Computed values

rev-vdW-DF2 predicts that Ta(CH3)3(NH)Cl2 adsorbed on the N-terminated (10-11) surface of ε-TaN (remark: some starts fell apart, so it may be short-lived) has a shortest bond from adsorbate Ta to surface Ta of 3.23 Å, a shortest bond from adsorbate C to surface Ta of 2.28 Å, a shortest bond from adsorbate H to surface Ta of 2.25 Å, a shortest bond from adsorbate Cl to surface Ta of 2.47 Å, a shortest bond from adsorbate N to surface Ta of 2.11 Å and a longest Ta-C bond length within the adsorbate of 2.37 Å.

HSE06-D3(BJ)//r2SCAN+rVV10 with a CCSD(T) cluster correction predicts that the etch step (*N)SiF3 + HF(g) + H2O(g) → *NH + H2O(g) + SiF4(g) (HF breaking the last Si-N back bond, with H2O as the proton's relay; once the site has reacted with 2 HF) on (0001)-oriented β-Si3N4 covered by OH and NH species at respective areal densities of 6.0 and 6.0 per nm² (1.50 nm² cell) (remark: not checked against measurements; the reference surface relaxed to a lower form; the surface is metastable, as it has a lower form) has a reaction energy (from the separated reactants to the separated products) of -0.75 eV, a reaction energy (from the separated reactants to the adsorbed products, before desorption) of -1.57 eV and a desorption energy of both gaseous products of 0.82 eV.

ωB97M-V//r2SCAN+rVV10 gives BF3 adsorption on fluorinated rutile-phase SnO2(110) (4.7 F_t and 4.7 F_br per nm²) (coverage 0.78 per nm², intact) (remark: not checked against measurements; depends on the slab's thickness) an adsorption energy (negative if bound) of -0.41 eV.

HSE06 on r2SCAN geometries (VASP) gives Ga_Al at the ISF on the (111) plane in cubic AlN in F-43m (charge 0, relative to its site in the bulk) (remark: not checked against measurements) a site energy (0.3 Å from the fault's middle towards the cation face, in hexagonal stacking) of 0.063 eV, a site energy (2.2 Å from the fault's middle towards the anion face, in hexagonal stacking) of 0.020 eV and a site energy (4.7 Å from the fault's middle towards the anion face, in cubic stacking) of 0.002 eV.

HSE06 gives interstitial C near the interface of SiO2 on the polar faces of 4H-SiC (2.1 Å into the amorphous SiO2 from interface 1, the Si face, (0001), of 4H-SiC against SiO2, bonded to 1 O at charge +2, bonded to 1 H + 1 O + 1 Si at charge -1) (remark: one site in one model; its rebonding leaves an atom further out short of a bond; the defect moves or rebonds away from this site; its depth differs with its charge; this method missed its lab check; includes rebonding) a mass-weighted displacement ΔQ between the charge states (+2/0) of 15.3 amu^½ Å.

HSE06 gives the gallium–gallium complex (Ga_{Ge}–Ga_{Ge}) in rutile GeO2 in P4_2/mnm (in its lowest form at each charge) (remark: the supercell may bias an open shell's anisotropy; not checked against measurements) a lowest principal value of the elastic dipole (positive if it expands the crystal) (charge 0) of 1.5 eV, a middle principal value of the elastic dipole (positive if it expands the crystal) (charge 0) of 15.5 eV and a highest principal value of the elastic dipole (positive if it expands the crystal) (charge 0) of 20.2 eV.

RPBE on r2SCAN geometries predicts that nickel diffusion by exchange with a vacancy in orthorhombic IrSi in Pnma (on Ir's site, paired with a vacancy of Ir, axes b < a < c) (remark: the same calculation in r2SCAN missed its lab check; an upper bound) has an activation energy of diffusion at a fixed vacancy concentration of 2.72 eV.

RPBE//r2SCAN+rVV10 gives the removal of one surface atom as NH3(g) on initially clean NbN(100) after adsorption of 10.3 H atoms per nm² (0.78 nm² cell) (remark: not checked against measurements; a rebuilt layer, which a real surface needn't reach; an upper bound) a removal energy (at the easiest site found, with any ligands taken from the surface) of 1.13 eV.

RPBE gives interstitial O at the Σ9 (221)[1-10] symmetric tilt grain boundary in fluorite CoSi2 (one solute atom per 1.27 nm²) (remark: not checked against measurements) a Rice-Wang change in the work of separation per solute atom (negative if embrittling) (solute left where the cleavage finds it) of -1.39 eV.

DD-r2SCAN gives the sulfur–carbon complex (S_{O}–C_{O}) in monoclinic HfO2 in P2_1/c (in its lowest form at each charge) (remark: not checked against measurements) a relaxation volume (charge 0) of 6.2 Å³, a slope of the formation energy with tensile biaxial strain in the (001) plane (charge 0) of -231 meV/% and a slope of the formation energy with tensile strain under uniaxial stress along [100] (charge 0) of -18 meV/%.

r2SCAN with HSE06 band edges gives Co on Zr's site in ZrO2 in P42/nmc (with the pure elements as reservoirs) (remark: not checked against measurements) a formation energy with Fermi level in mid gap of 8.10 eV and a most stable charge with Fermi level in mid gap of -2 e.

r2SCAN+rVV10 predicts that the reaction O(surface) + 2 HCl(g) → 2 Cl(surface) + H2O(g) on originally adsorbate-free amorphous InGaZnO4 following oxygen-to-chlorine exchange (6.0 O removed per nm², 2 Cl added per O removed) (1.16 nm² cell) (remark: not checked against measurements; a rebuilt layer, which a real surface needn't reach; one patch of a glass that a learned potential made) has a mean reaction energy (from 3.4 per nm² up to this coverage) of -1.49 eV.

r2SCAN molecular dynamics gives the recoil ejection of Ti from the surface of clean TiN(100) after substituting O for N at 1.4 nm⁻² (kick along the outward normal to the Ti atom, which has 4 Ti-N and 1 Ti-O bonds to the surface and lies 0.20 Å below the highest atom, 0.71 nm² cell at 0 K, one trajectory after a recoil of 8.854 eV) a rise of the Ti (at 106.56 fs) of 3.52 Å and a rise of the Ti (at 137.43 fs) of 4.02 Å.

r2SCAN+rVV10 predicts that SiH2Cl2/ZrN(100), clean surface (coverage 0.73 per nm², intact) (remark: at best metastable, as a reacted form is lower in r2SCAN+rVV10) has a net Bader charge on the adsorbate of -0.11 e and a work function change on adsorption of 0.61 eV.

r2SCAN on r2SCAN+rVV10 geometries predicts that intact adsorbed HfCl4 on amorphous Ta2O5 surface at a coverage of 4.7 OH per nm² (coverage 0.79 per nm²) (remark: one small patch, and a learned potential made the glass; the surface is metastable, as it has a lower form) has a shift of the vacuum level by the adsorbate (relative to the adsorbate-free surface) of 1.44 eV.

r²SCAN predicts that an In atom (bonded to 6 O; 2.26 Å from the defect) at an O vacancy holding one H (charge -1; as H on metal; the missing O was bonded to 1 In, 2 Ga and 1 Zn; nearest metals Ga at 1.7 Å, Zn at 2.1 Å, In at 2.3 Å, Ga at 2.6 Å and Ga at 3.4 Å) in In-Ga-Zn oxide (amorphous, 1:4:1 metal atomic ratio) (remark: not checked against measurements; a learned potential made the glass; metals trap two of the electrons, and in HSE06 such forms are almost never as stable as charge +1; includes a lasting rearrangement of the glass; without the cell's charged background, about 0.2 eV higher per unit of positive charge; with the core hole its sign may differ) has an initial-state In 1s binding-energy shift (relative to its element's mean in the defect-free film) of 0.53 eV and an initial-state In 1s binding-energy shift (relative to the same atom without the defect) of 0.10 eV.

r2SCAN+rVV10 predicts that the etch step (*O)3Si(OCH3) + H2O(g) → (*O)2Si(OCH3)(OH) + *OH (H2O breaking the Si-O back bond) on (101) α-cristobalite SiO2 bearing 4.9 OCH3 groups per nm² (1.63 nm² cell) has a highest occupied level of the slab (before the step, relative to vacuum) of -6.72 eV, a lowest unoccupied level of the slab (before the step, relative to vacuum) of -0.48 eV and a change in the cell's outward dipole (at the transition state, from the surface before the step) of 0.08 e Å.

PBE0-D3(BJ)/SMD//B3LYP-D4 predicts that the Br2-induced oxidation in water of the In–Sb linkage in an In(OH)2(H2O)–SbH2 cluster representing InSb (3 further explicit waters, etchant at 1 mol/L, multistep oxidation) (remark: this method missed its lab check; includes the metal's uptake of water; the metal may hold too few waters) has a Gibbs energy of the first intermediate relative to the separated reactants (with the bond whole and no new group other than water on the metal after the oxidant has split, 25 °C) of -177.7 kJ/mol, a Gibbs energy of the second intermediate relative to the separated reactants (with the bond whole and no new group other than water on the metal after the oxidant has split, 25 °C) of -191.3 kJ/mol, a Gibbs energy of the third transition state relative to the separated reactants (In-Sb breaks, 25 °C) of -169.1 kJ/mol and a Gibbs energy of the product complex relative to the separated reactants (25 °C) of -266.1 kJ/mol.

r2SCAN+rVV10 on rescaled rev-vdW-DF2 geometries predicts that subsurface N interstitial at the Si-terminated NbSi2(10-12) surface (the most weakly bound atom of an adsorbed layer of 9.8 N atoms/nm² (10 per cell), with the others left on the surface, most stable site up to 2.15 Å deep) (remark: the same calculation in rev-vdW-DF2 missed its lab check on pure metals; the layer reconstructs the surface, and other reconstructions may be lower) has an energy relative to N on the surface of -0.17 eV.

rev-vdW-DF2 predicts that an ordered monolayer of the carboxylic acid C7H6O2 (R-COOH → RCOO* + ½ H2, R = phenyl) on pristine Ti(0001) (4.49 molecules per nm², 2 per cell) (remark: not checked against measurements; r2SCAN+rVV10's magnetism here may be an artefact) has a work function of the uncoated surface of 4.60 eV.

r²SCAN gives the iron–gallium complex (Fe_{i}–Ga_{Si}) in diamond cubic Si (in its lowest form at each charge) a lowest principal value of the elastic dipole (positive if it expands the crystal) (charge +1, Fermi level at the valence band top) of 3.2 eV, a middle principal value of the elastic dipole (positive if it expands the crystal) (charge +1, Fermi level at the valence band top) of 4.6 eV and a highest principal value of the elastic dipole (positive if it expands the crystal) (charge +1, Fermi level at the valence band top) of 5.6 eV.

r2SCAN ΔSCF on r2SCAN+rVV10 geometries predicts that a surface In atom (bonded to 5 O, and to O of the adsorbate; 0.9 Å below the adsorbate-free surface's top heavy atom) beside intact adsorbed acetic acid on adsorbate-free In2O3(111) in the bixbyite structure (coverage 0.56 per nm²) (remark: its calibration, in a metal, may not carry over; at best metastable, as a reacted form is lower) has a core-level In 3d5/2 binding energy (from the vacuum level of the adsorbate-free surface, calibrated to one measured line) of 449.11 eV.

DD-r2SCAN predicts that the scandium–lanthanum complex (Sc_{Hf}–La_{Zr}) in ordered Hf0.5Zr0.5O2 in Pc (an ordered alloy, in its lowest form at each charge) (remark: not checked against measurements) has a lowest principal value of the elastic dipole (positive if it expands the crystal) (charge 0) of 13.5 eV, a middle principal value of the elastic dipole (positive if it expands the crystal) (charge 0) of 17.2 eV and a highest principal value of the elastic dipole (positive if it expands the crystal) (charge 0) of 23.5 eV.

r²SCAN gives a Ga atom (with a share of the trapped electrons; neighbours O at 1.86, 1.98 and 1.99 Å; nearest metal Zn at 2.36 Å; 3.17 Å from the defect) at interstitial H (charge -1; as a hydroxyl; nearest metals Zn at 2.2 Å, Ga at 2.2 Å, In at 2.7 Å, Zn at 2.8 Å and Ga at 3.1 Å) in In-Ga-Zn oxide (amorphous, 1:2:1 metal atomic ratio) (remark: not checked against measurements; a learned potential made the glass; metals trap two of the electrons, and in HSE06 such forms are almost never as stable as charge +1; without the cell's charged background, about 0.2 eV higher per unit of positive charge; with the core hole its sign may differ) an initial-state Ga 1s binding-energy shift (relative to its element's mean in the defect-free film) of -0.19 eV and an initial-state Ga 1s binding-energy shift (relative to the same atom without the defect) of -0.37 eV.